First-principles data

When Cm(SO₄)Cl [P2₁/c, No. 14] is calculated with r2SCAN, the absolute value of eQV_zz/h at the chlorine nucleus is 8.70 MHz and the highest-frequency Cl NQR line is 4.50 MHz.
When beta-Ti₆Sn₅ is calculated with r2SCAN, the G-modulus is 62.4 GPa, the E-modulus is 158 GPa, the Poisson's ratio is 0.26, the ρ is 6.90 g/cm³, the incompressibility K is 111 GPa and the universal elastic anisotropy (AU) is 0.12.
When 1T-niobium disulfide is calculated with r2SCAN+rVV10, the stiffness coefficient c11 is 164 GPa, the stiffness coefficient c12 is 37.3 GPa, the stiffness coefficient c13 is 12.2 GPa, the stiffness coefficient c33 is 50.5 GPa, the stiffness coefficient c44 is 16.1 GPa and the stiffness coefficient c14 is -6.9 GPa.
When Ba2 In3 Pd4 Sb1 [P4̄m2, No. 115] is calculated with r2SCAN, the imaginary part of the interband dielectric function at 3 eV is 6.0 and the imaginary part of the interband dielectric function at 5 eV is 4.9.
We ran r2SCAN+rVV10 on As2 K4 Pd1 S8 [P1̄, No. 2] and found that its mean atoms-in-molecules (AIM) charge on K is 0.83 e, its mean atoms-in-molecules (AIM) charge on Pd is 0.36 e, its mean atoms-in-molecules (AIM) charge on As is 1.17 e and its mean atoms-in-molecules (AIM) charge on S is -0.76 e.
When MgHf6Zr [Amm2] is calculated with r2SCAN, the Re(ε) at 633 nm is 0.18 and the ε2 at 633 nm is 21.
When Y₂(SO₄)₃ (yttrium(III) sulfate) [Pbcn, No. 60] is calculated with r2SCAN shifted to the HSE06 gap, the static refractive index n(0) is 1.54, the clamped-ion dielectric permittivity ε(∞) is 2.38, the n(589 nm) is 1.56, the birefringence Δn at long wavelengths is 0.002, the birefringence Δn at 589 nm is 0.002 and the Abbe number (νd) is 67.
We ran r2SCAN shifted to the HSE06 gap on H6 K4 Ra1 [Cmcm, No. 63] and found that its E_onset (direct absorption, α = 1/μm) is 3.90 eV, its computed onset–gap separation (E_onset − E_gap) is 0.08 eV, its E_onset (direct absorption, α = 10/μm) is 4.44 eV, its absorption coefficient at 589 nm from direct transitions is 0.00 per μm and its photovoltaic efficiency limit of a 0.5 μm film from direct optical transitions is 0.1 %.
We ran r2SCAN+U on F4 Mn3 O2 [C2, No. 5] and found that its dNN(Mn–O) is 1.89 Å and its dNN(Mn–F) is 1.98 Å.
When Li4AlIrO6 [C2] is calculated with r2SCAN, the worst-axis ρ0λ is 404 ×10⁻¹⁶ Ω m² and the current spin polarization is -100 %.
We ran r2SCAN on LaPt2As2 [I4/mmm] and found that its electronic density of states at the Fermi level N(EF) is 0.49 per eV per atom.
We ran r2SCAN+U on Fe1 Ga1 O6 Te1 [P3̄1c, No. 163] and found that its average volume of iron atoms by Bader partitioning is 8.0 Å3, its average volume of gallium atoms by Bader partitioning is 6.8 Å3, its average volume of tellurium atoms by Bader partitioning is 8.3 Å3 and its average volume of oxygen atoms by Bader partitioning is 12.0 Å3.